Task: estimate the a collision-limit estimate on r2SCAN-D4//PBE0-D3(BJ) result for the gas-phase reaction Hf(CF3)(NMe2)3 → Hf(NMe2)3 + CF3 (remark: not checked against measurements).
Answer: maximum possible log10 k∞ at 200 °C, k∞ in s⁻¹ -17.4, maximum possible log10 k∞ at 300 °C, k∞ in s⁻¹ -11.0 and maximum possible log10 k∞ at 400 °C, k∞ in s⁻¹ -6.5

Q: What does a collision-limit estimate on ωB97M(2)//PBE0-D3(BJ) give for the gas-phase reaction Ba(dmap)2 → Ba(dmap) + dmap (dmap: 1-dimethylamino-2-propoxo) (remark: not checked against measurements)?
A: The maximum possible log10 k∞ at 200 °C, k∞ in s⁻¹ is -26.3, the maximum possible log10 k∞ at 300 °C, k∞ in s⁻¹ is -18.0 and the maximum possible log10 k∞ at 400 °C, k∞ in s⁻¹ is -12.1.

Task: estimate the a collision-limit estimate on ωB97M-V//PBE0-D3(BJ) result for the gas-phase reaction [GaMe2(vinyl)]2 → 2 GaMe2(vinyl) (remark: not checked against measurements; at the collision or kT/h limit).
Answer: maximum possible log10 k∞ at 200 °C, k∞ in s⁻¹ 13.0

Q: What does a collision-limit estimate on r2SCAN-D4//PBE0-D3(BJ) give for the gas-phase reaction WOCl4(PMe3) → WOCl4 + PMe3 (remark: not checked against measurements)?
A: The maximum possible log10 k∞ at 200 °C, k∞ in s⁻¹ is 7.6, the maximum possible log10 k∞ at 300 °C, k∞ in s⁻¹ is 9.5 and the maximum possible log10 k∞ at 400 °C, k∞ in s⁻¹ is 10.8.

Q: What does a collision-limit estimate on ωB97M-V//PBE0-D3(BJ) give for the gas-phase reaction GeH2I2 → GeHI2 + H (remark: not checked against measurements)?
A: The maximum possible log10 k∞ at 200 °C, k∞ in s⁻¹ is -17.8, the maximum possible log10 k∞ at 300 °C, k∞ in s⁻¹ is -11.7 and the maximum possible log10 k∞ at 400 °C, k∞ in s⁻¹ is -7.4.

Q: What does a collision-limit estimate on r2SCAN-D4//PBE0-D3(BJ) give for the gas-phase reaction BiH2(NH2) → BiH2 + NH2 (remark: not checked against measurements)?
A: The maximum possible log10 k∞ at 200 °C, k∞ in s⁻¹ is -4.8, the maximum possible log10 k∞ at 300 °C, k∞ in s⁻¹ is -0.9 and the maximum possible log10 k∞ at 400 °C, k∞ in s⁻¹ is 1.7.

Task: estimate the a collision-limit estimate on r2SCAN-D4//PBE0-D3(BJ) result for the gas-phase reaction WCl5(NiPr2) → WCl5 + NiPr2 (remark: not checked against measurements; spin-orbit coupling is treated only roughly).
Answer: maximum possible log10 k∞ at 200 °C, k∞ in s⁻¹ 1.4, maximum possible log10 k∞ at 300 °C, k∞ in s⁻¹ 4.7 and maximum possible log10 k∞ at 400 °C, k∞ in s⁻¹ 7.1

Task: estimate the a collision-limit estimate on ωB97M(2)//PBE0-D3(BJ) result for the gas-phase reaction Mn(Me-amd)2 → Mn(Me-amd) + Me-amd (Me-amd: N,N'-dimethylacetamidinato) (remark: not checked against measurements).
Answer: maximum possible log10 k∞ at 200 °C, k∞ in s⁻¹ -22.2, maximum possible log10 k∞ at 300 °C, k∞ in s⁻¹ -14.8 and maximum possible log10 k∞ at 400 °C, k∞ in s⁻¹ -9.7

Task: estimate the a collision-limit estimate on ωB97M(2)//PBE0-D3(BJ) result for the gas-phase reaction Ru(MeCp)(dmpd) → Ru(MeCp) + dmpd (dmpd: 2,4-dimethylpentadienyl) (remark: not checked against measurements; far from the other functionals).
Answer: maximum possible log10 k∞ at 200 °C, k∞ in s⁻¹ -40.1, maximum possible log10 k∞ at 300 °C, k∞ in s⁻¹ -29.4 and maximum possible log10 k∞ at 400 °C, k∞ in s⁻¹ -21.9

Q: What does a collision-limit estimate on PBE0-D3(BJ) give for the gas-phase reaction Cu(acac)(PMe3) → Cu(acac) + PMe3 (acac: acetylacetonato) (remark: not checked against measurements)?
A: The maximum possible log10 k∞ at 200 °C, k∞ in s⁻¹ is -2.0, the maximum possible log10 k∞ at 300 °C, k∞ in s⁻¹ is 1.4 and the maximum possible log10 k∞ at 400 °C, k∞ in s⁻¹ is 3.9.

Task: estimate the a collision-limit estimate on ωB97M-V//PBE0-D3(BJ) result for the gas-phase reaction YEtCl2 → YCl2 + Et (remark: not checked against measurements).
Answer: maximum possible log10 k∞ at 200 °C, k∞ in s⁻¹ -11.7, maximum possible log10 k∞ at 300 °C, k∞ in s⁻¹ -6.4 and maximum possible log10 k∞ at 400 °C, k∞ in s⁻¹ -2.6

Task: estimate the a collision-limit estimate on ωB97M-V//PBE0-D3(BJ) result for the gas-phase reaction MnCp(CO)2(PH3) → MnCp(CO)(PH3) + CO (remark: not checked against measurements; unsure, as CCSD(T) disagrees).
Answer: maximum possible log10 k∞ at 200 °C, k∞ in s⁻¹ 0.6, maximum possible log10 k∞ at 300 °C, k∞ in s⁻¹ 3.8 and maximum possible log10 k∞ at 400 °C, k∞ in s⁻¹ 6.0

Q: What does a collision-limit estimate on PBE0-D3(BJ) give for the gas-phase reaction SeCl(hmds) → SeCl + hmds (hmds: bis(trimethylsilyl)amido) (remark: not checked against measurements)?
A: The maximum possible log10 k∞ at 200 °C, k∞ in s⁻¹ is -10.8, the maximum possible log10 k∞ at 300 °C, k∞ in s⁻¹ is -5.5 and the maximum possible log10 k∞ at 400 °C, k∞ in s⁻¹ is -1.8.

Q: What does a collision-limit estimate on ωB97M-V//PBE0-D3(BJ) give for the gas-phase reaction [ZnCl(NMe2)]2 → 2 ZnCl(NMe2) (remark: not checked against measurements)?
A: The maximum possible log10 k∞ at 200 °C, k∞ in s⁻¹ is 0.9, the maximum possible log10 k∞ at 300 °C, k∞ in s⁻¹ is 4.2 and the maximum possible log10 k∞ at 400 °C, k∞ in s⁻¹ is 6.4.

Task: estimate the a collision-limit estimate on r2SCAN-D4//PBE0-D3(BJ) result for the gas-phase reaction MoCl4(thf)2 → MoCl4(thf) + THF (thf: tetrahydrofuran) (remark: not checked against measurements; at the collision or kT/h limit).
Answer: maximum possible log10 k∞ at 200 °C, k∞ in s⁻¹ 13.0

Q: What does a collision-limit estimate on PBE0-D3(BJ) give for the gas-phase reaction SbH2(vinyl) → SbH2 + vinyl (remark: not checked against measurements)?
A: The maximum possible log10 k∞ at 200 °C, k∞ in s⁻¹ is -10.7, the maximum possible log10 k∞ at 300 °C, k∞ in s⁻¹ is -5.7 and the maximum possible log10 k∞ at 400 °C, k∞ in s⁻¹ is -2.1.